Crystal, System, Method, Remark, Result
pristine m-HfO₂(1̄11), "ordered monolayer of the carboxylic acid C9H18O2 (R-COOH → RCOO* + H*, R = octyl, H* on a surface anion)", r2SCAN+rVV10 on rev-vdW-DF2 geometries, "not checked against measurements; a small difference, which magnifies errors", energy change per molecule added on taking the packing density from 2.29 to 4.58 per nm² (negative if energy is released) -2.2 eV
bare Mo(110), "inhibitor layer of aniline (bound by aniline → C6H6N* + ½ H2), 1.54 nm² cell", optB88-vdW//r2SCAN+rVV10, r2SCAN+rVV10 missed its lab check on layers' densities and losses, "differential adsorption reaction energy per molecule, 0 → 0.7 molecules/nm² (negative = exothermic) -2.84 eV; differential adsorption reaction energy per molecule, 0.7 → 1.3 molecules/nm² (negative = exothermic) -2.42 eV; differential adsorption reaction energy per molecule, 1.3 → 2 molecules/nm² (negative = exothermic) -2.70 eV; differential adsorption reaction energy per molecule, 2 → 2.6 molecules/nm² (negative = exothermic) -2.32 eV"
hydroxylated α-cristobalite SiO₂(101) with 4.9 OH/nm² as single silanols, "ordered monolayer of the silanetriol C4H12O3Si (O-H* + R-Si(OH)3 → O-Si(OH)2R* + H2O, R = butyl)", r2SCAN+rVV10 on rev-vdW-DF2 geometries, "not checked against measurements; the silanes aren't cross-linked; a small difference, which magnifies errors", energy change per molecule added on taking the packing density from 2.45 to 4.90 per nm² (negative if energy is released) -0.9 eV
bare (0001) surface of α-Al₂O₃, "ordered monolayer of the thiol C12H23F3S (R-SH → RS* + H*, R = 12,12,12-trifluorododecyl, H* on a surface anion)", rev-vdW-DF2, "not checked against measurements; a small difference, which magnifies errors; at one density or more, includes a rearrangement of the surface; at one density or more, a surface atom has sunk, which raises the work function, and another form may be as low", energy change per molecule added on taking the packing density from 3.41 to 3.83 per nm² (negative if energy is released) -1.7 eV
"Cu (111), bare", "inhibitor layer of benzoic acid (bound by PhCOOH → C7H5O2* + ½ H2), simulation cell cross-section 1.48 nm²", r2SCAN+rVV10, this method missed its lab check on layers' densities and losses, "differential adsorption reaction energy per molecule, 0 → 0.7 molecules/nm² (negative = exothermic) -0.91 eV; differential adsorption reaction energy per molecule, 0.7 → 1.3 molecules/nm² (negative = exothermic) -1.12 eV; differential adsorption reaction energy per molecule, 1.3 → 2 molecules/nm² (negative = exothermic) -1.14 eV; differential adsorption reaction energy per molecule, 2 → 2.7 molecules/nm² (negative = exothermic) -1.20 eV; differential adsorption reaction energy per molecule, 2.7 → 3.4 molecules/nm² (negative = exothermic) -1.29 eV; differential adsorption reaction energy per molecule, 3.4 → 4 molecules/nm² (negative = exothermic) -1.42 eV"
"W (110), bare", "inhibitor layer of phenol (bound by phenol → C6H5O* + ½ H2), simulation cell cross-section 1.48 nm²", r2SCAN+rVV10, this method missed its lab check on layers' densities and losses, "differential adsorption reaction energy per molecule, 0 → 0.7 molecules/nm² (negative = exothermic) -3.42 eV; differential adsorption reaction energy per molecule, 0.7 → 1.3 molecules/nm² (negative = exothermic) -3.50 eV; differential adsorption reaction energy per molecule, 1.3 → 2 molecules/nm² (negative = exothermic) -3.64 eV; differential adsorption reaction energy per molecule, 2 → 2.7 molecules/nm² (negative = exothermic) -1.72 eV; differential adsorption reaction energy per molecule, 2.7 → 3.4 molecules/nm² (negative = exothermic) -1.12 eV"
bare (0001)-oriented ruthenium surface, "ordered monolayer of the thiol C11H25NS (R-SH → RS* + ½ H2, R = 11-aminoundecyl)", rev-vdW-DF2, "not checked against measurements; a small difference, which magnifies errors", energy change per molecule added on taking the packing density from 3.97 to 4.54 per nm² (negative if energy is released) -3.0 eV; energy change per molecule added on taking the packing density from 4.54 to 5.29 per nm² (negative if energy is released) -2.8 eV
"TiN(111) capped by 1 ML O in the next-layer N positions, with one in three O bearing H", "inhibitor layer of bis(dimethylamino)dimethylsilane (bound by SiMe2(NMe2)2 + H* → SiC4H12N* + C2H7N), simulation cell cross-section 1.62 nm²", r2SCAN+rVV10, this method missed its lab check on layers' densities and losses; sensitive to the site; some protons have moved; this layer may not form, "differential adsorption reaction energy per molecule, 0 → 0.6 molecules/nm² (negative = exothermic) -1.94 eV; differential adsorption reaction energy per molecule, 0.6 → 1.2 molecules/nm² (negative = exothermic) -1.12 eV; differential adsorption reaction energy per molecule, 1.2 → 1.8 molecules/nm² (negative = exothermic) -0.67 eV; differential adsorption reaction energy per molecule, 1.8 → 2.5 molecules/nm² (negative = exothermic) -0.57 eV"